Computed values

Crystal & Space group & Case & Theory & Remark & Result \\
\hline
zincblende ZnS & - & beryllium interstitial migration, path: the lowest for long-range travel, charge +2 & HSE06 & not checked against measurements & minimum eigenvalue of ΔPij = Pij(saddle) − ⟨Pij(ground state)⟩, averaged over orientations, P being the elastic dipole tensor (positive for expansion) -2.3 eV; intermediate principal value of the saddle-point elastic dipole tensor relative to the orientation-averaged ground state (positive = expansive) -0.4 eV; max. principal value of the migration dipole tensor, transition state minus orientational average of the ground state (> 0 for expansion) 3.8 eV \\
Cu3Al & Pmmn & free-standing 0.64 nm thick (010) film, with the a axis shorter than b, 5 atomic layers, both faces Al/Cu-terminated & r2SCAN & - & relaxed d_1,2 (top layer = 1) 1.174 Å; relaxed d_2,3 (top layer = 1) 1.357 Å; relaxed d_3,4 (top layer = 1) 1.357 Å \\
breaking of the Si-O bond of SiF₂-O by H₃PO₄ under aqueous conditions in strained SiO₂ modeled as the cyclic cluster SiF₂O(SiH₂O) & - & 3 additional explicit water molecules, 1 M etchant, associative pathway, not the lowest path found & ωB97M-V/C-PCM//B3LYP-D4 & this method missed its lab check; rough, as a constrained structure stands in for a saddle & Gibbs free energy of activation ΔG‡ at 25 °C for the greatest climb from the reactants or any previously reached minimum 39.3 kJ/mol \\
Ti₃SiC₂ & P6₃/mmc & iridium at an interstitial site & optB86b-vdW on r²SCAN geometries & not checked against measurements & Ir defect formation energy (reference: elemental bulk Ir) 0.40 eV \\
N diffusion along the Σ19 (116)[1-10] symmetric tilt grain boundary in bcc Mo & - & - & r2SCAN & this method missed its lab check & solute segregation energy from the preferred site in bulk molybdenum (negative for binding) -2.07 eV \\
amorphous indium-gallium oxide (1:5 In:Ga) & - & O atom (bonded to 3 Ga at 1.82 to 1.96 Å), quenched structure 8, no defects & r2SCAN & such values missed their lab check; a learned potential made the glass & ¹⁷O quadrupolar coupling constant C_Q 6.19 MHz; asymmetry parameter η of the electric field gradient tensor 0.03 \\
gas-phase dissociative electron attachment e⁻ + Pt(MeCp)HMe2 → PtHMe2 + MeCp⁻ & - & - & B2GP-PLYP-D3(BJ)//ωB97X-D3(BJ) & not checked against measurements & thermochemical reaction threshold ΔE(0 K) 1.98 eV \\
MoO₂Cl₂ on Ge(110) whose top Ge atoms each carry one H & - & molecular adsorbate, areal density 0.74 nm⁻² & RPBE-D3//r²SCAN+rVV10 & not checked against measurements & E_slab+ads − E_slab − E_ads,free -0.41 eV \\
decomposition of adsorbed SiH₂Cl₂ to adsorbed SiH₂Cl and adsorbed Cl on silicon-terminated TaSi₂(101̄2) with 11.8 preadsorbed silicon atoms per square nanometer & - & periodic surface cell of 1.53 square nanometres & harmonic transition-state theory on optB88-vdW//rev-vdW-DF2 & the same calculation in rev-vdW-DF2 missed its lab check on clean surfaces' barriers & log10 of the forward rate coefficient in s⁻¹ at 200 °C 5.6; log10 of the forward rate coefficient in s⁻¹ at 300 °C 6.7; log10 of the forward rate coefficient in s⁻¹ at 400 °C 7.5; log10 of the reverse rate constant in s⁻¹ at 300 °C, per site at unit coverages -1.9; log10 of the probability of reaction per surface impingement from the gas at 300 °C -4.4 \\
reaction CuO(Cp)* → CuO* + (Cp)* on Cu(111) & - & - & rev-vdW-DF2 & this method puts whole depositions too far uphill & ΔE_rxn (species adsorbed separately) 0.33 eV \\
vapor-phase GeH₂ insertion into a bond of Ta(CH₃)₃Cl₂ producing Ta(GeH₂CH₃)(CH₃)₂Cl₂ & - & - & transition-state theory with Eckart tunneling on ωB97M-V//ωB97X-D3(BJ) & this method missed its lab check on rates; part of the path wasn't followed, so the barrier may be higher; overstated, as the saddle lies below the reactants; may be far slower at low pressure & log10 P_rxn (per collision, T = 100 °C, high-pressure limit) -3.3; log10 P_rxn (per collision, T = 200 °C, high-pressure limit) -3.5; log10 P_rxn (per collision, T = 300 °C, high-pressure limit) -3.7; log10 P_rxn (per collision, T = 400 °C, high-pressure limit) -3.7 \\
zb-Al₀.₆₇Sc₀.₃₃N with 2.08% P on the anion sublattice & - & stress-free, Al₃₂Sc₁₆PN₄₇ SQS supercell, one configuration & r²SCAN+rVV10 & not checked against measurements & energy difference from the wurtzite phase, E − E_wurtzite 104.7 meV per formula unit \\
amorphous indium-gallium oxide (3:1 In:Ga) & - & O atom (bonded to 4 In; 3.36 Å from the defect) at an O vacancy (charge 0; the missing O was bonded to 3 In and 1 Ga; nearest metals Ga at 1.6 Å, In at 2.0 Å, In at 2.3 Å, In at 2.7 Å and Ga at 3.4 Å) & LAK on r²SCAN geometries & such values missed their lab check; a learned potential made the glass; it may ionize in a larger cell & ¹⁷O quadrupolar coupling constant C_Q -2.19 MHz \\
Pd₂Al₃ & P3̄m1 & free-standing (101̄0) nanofilm (thickness 1.17 nm), thickness 10 atomic layers, two Al-terminated surfaces, T = 300 K, I ∥ [0001] & PBEsol on rescaled r²SCAN geometries & not checked against measurements & conductance per unit width in the ballistic limit 5.21 G₀/nm; G_ballistic/A 0.346 ×10¹⁵ S/m²; ratio of ballistic conductance per cross-sectional area to that of the bulk 0.752; electrical conductivity normalized to the bulk value for the same constant relaxation time 0.600 \\
amorphous indium-gallium oxide (2:1 In:Ga) & - & In atom (bonded to 5 O; 3.89 Å from the defect) at an O vacancy (charge 0; the missing O was bonded to 1 In and 2 Ga; nearest metals Ga at 1.7 Å, Ga at 2.0 Å, In at 2.4 Å, In at 2.9 Å and Ga at 3.7 Å) & HSE06 on r²SCAN geometries & such values missed their lab check, which had only other elements; a learned potential made the glass; it may ionize in a larger cell & ¹¹⁵In C_Q 187 MHz \\
tetragonal PbTiO3 & P4mm & Ce on Pb's site & HSE06 & a further charge may be stable; not checked against measurements & upper limit of the stable charge-state range 2 e; minimum stable charge q_min 0.00 e \\
amorphous indium-zinc oxide (5:1 In:Zn) & - & O atom (bonded to 3 In and 1 Zn; 2.95 Å from the defect) at interstitial H (charge -1; as a hydroxyl; nearest metals Zn at 2.2 Å, In at 2.3 Å, In at 2.6 Å, In at 2.8 Å and In at 3.4 Å) & r2SCAN & not checked against measurements; a learned potential made the glass; it may ionize in a larger cell; metals trap two of the electrons, and in HSE06 such forms are almost never as stable as charge +1; without the cell's charged background, about 0.2 eV higher per unit of positive charge; with the core hole its sign may differ & initial-state ΔBE(O 1s) vs. the O mean in the defect-free film 0.17 eV; initial-state O 1s core-level shift (CLS) from the same atom's binding energy in the pristine structure 0.38 eV \\
amorphous SiO2 with 4.1 OH per nm² & - & band of the symmetric Hf-O stretch of OH bonded to Hf (mixed with the motion of the slab's own bonds; one mode per cell) at the reacting site before the step O-H* + O-Hf(OH)3* → (O)2Hf(OH)2* + H2O (earlier: HfCl4 binds at O-H and loses Cl as HCl, then H2O replaces the grafted group's Cl with OH, releasing HCl (three times)), 1.5 nm² cell & PBEsol & not checked against measurements; one small patch, and a learned potential made the glass; less sure, as it couples to atoms that were held; rough, from few k-points & IR intensity per cell summed over both in-plane directions 34 km/mol \\
rutile GeO2 & P42/mnm & Tc on Ge's site, charge 0, spin 3/2, about D2h symmetry, nucleus: Ge with 6 O at 1.86 to 1.91 Å, 3.46 Å from the atom with the most spin, mean of 4 alike & DD-PBE0 on HSE06 geometries & the isotropic part lacks core polarization & ⁷³Ge Fermi contact hyperfine interaction -1.65 MHz; anisotropic ⁷³Ge hyperfine coupling constant b (A∥ = a + 2b) -0.14 MHz \\
TeO₂ glass & - & reaction Te-O + NH3 → Te-NH2 + H-O of one molecule with one Te-O bond, at one 1.84 Å bond picked for a low transition state, with the attacked Te bonded to 4 O, and the leaving O to 1 Te & PBE0-D3(BJ) on r²SCAN+rVV10 geometries & the same calculation in r2SCAN+rVV10 missed its lab check on reaction energies; a learned potential made the glass; the attacked bond doesn't fully break & reaction energy ΔE referenced to the isolated molecule and the bare glass, negative if favorable 0.31 eV \\
cyclo[CH₂CH₂CH₂CH₂CH₂CH₂]* + * → cyclo[CH₂CH₂CH₂CH₂CH₂CH]* + H* over Pt(111) & - & - & harmonic transition-state theory on r²SCAN+rVV10//rev-vdW-DF2 & the same calculation in rev-vdW-DF2 missed its lab check on barriers & log10 of the forward rate coefficient in s⁻¹ at 200 °C 7.4; log10 of the forward rate coefficient in s⁻¹ at 300 °C 8.4; log10 of the forward rate coefficient in s⁻¹ at 400 °C 9.1; log10 of the reverse rate constant in s⁻¹ at 300 °C, per site at unit coverages 5.5; log10 of the probability of reaction per surface impingement from the gas at 300 °C 0.0 \\
wurtzite InN & P63mc & interstitial O, charge +1, 1 unpaired electron & HSE06 (partly with r²SCAN force constants) + T-matrix & not checked against measurements; the defect's scattering is probably a little low; a charged defect's resonance can depend on the cell's size; leaves out scattering by the defect's spin or reorientation; from a small supercell, whose images affect the defect strongly; rough, as an atom is too loosely held to be harmonic & lowest resonance frequency in phonon scattering from the phase shifts, including broad resonances 2.4 THz \\
the reaction TiF4* → TiF3* + F* on Si-terminated C54-TiSi2(111) precovered with 3.7 N(CH3)2 per nm² & - & 1.36 nm² cell & r²SCAN+rVV10//rev-vdW-DF2 & the same calculation in rev-vdW-DF2 missed its lab check on clean surfaces' barriers; the saddle has no imaginary mode on a rigid slab; the surface itself rearranges; the layer rearranges into a higher form than its reference, and a lower one may exist & energy barrier for the surface reaction from the adsorbed initial state 0.20 eV; Ea,app (from the gas-phase reactant) -0.19 eV; transition-state destabilization relative to the clean surface, both energies referenced to the gas (positive = less stable) -0.08 eV \\
amorphous gallium-zinc oxide (2:1 Ga:Zn) & - & Ga atom (bonded to 4 O at 1.82 to 1.88 Å) (the higher in coupling of 2 such), quenched structure 8, no defects & r2SCAN & such values missed their lab check; a learned potential made the glass; the sign means little, as η is near 1 & gallium-71 quadrupolar coupling C_Q -13.5 MHz; asymmetry parameter η of the electric field gradient tensor 0.93 \\